Calculated properties

The band of the Si-O stretch of OH bonded to Hf and Si (one mode per cell) at the reacting site after the step Hf-O-H* + InMe3 → Hf-O-InMe2* + CH4 (earlier: HfCl4 binds at O-H and loses Cl as HCl, then H2O replaces the grafted group's Cl with OH, releasing HCl (three times)) on α-cristobalite SiO2(101) with 4.9 single silanols per nm² (1.6 nm² cell) was studied in PBEsol (remark: not checked against measurements; noisy force constants; the product may have lower forms), where its IR band intensity per simulation cell (electric field along the surface normal) equals 33 km/mol. Within rev-vdW-DF2, the band of the antisymmetric deformation of GeH3 bonded to Si (2 modes per cell) at the reacting site before the step GeH3* → GeH* + H2(g) (at two bonded surface atoms (Si-GeH3 and Si-H)) on Si(110) slab with H atoms on the remaining surface sites (supercell cross-section 1.3 nm²) (remark: not checked against measurements) is found to have an IR band intensity per simulation cell (electric field along the surface normal) of 1.9 km/mol. Within PBEsol, the band of the scissor of NH2 bonded to two Si (one mode per cell) at the reacting site after the step N-H* + MoF6 → N-MoF5* + HF on β-Si3N4(0001) with surface densities of 6.0 nm⁻² for NH2 and 6.0 nm⁻² for NH (supercell cross-section 1.5 nm²) (remark: not checked against measurements; other bonds also changed, which the equation doesn't show; the product may have lower forms) is found to have an IR band intensity per simulation cell (electric field along the surface normal) of 10 km/mol.